With DFT (PBEsol), we obtain for Cu randomly substituted for Ni in NiAl (#221) (Ni-site fraction 24%, overall site fraction 11.8/100) a closest Cu···Cu contact of 2.81 angstrom, a minimum Cu–Ni nearest-neighbor distance of 2.82 angstrom, a minimum Cu–Al nearest-neighbor distance of 2.48 angstrom, a closest Ni···Ni contact of 2.83 angstrom, a minimum Ni–Al nearest-neighbor distance of 2.44 angstrom and a closest Al···Al contact of 2.77 angstrom.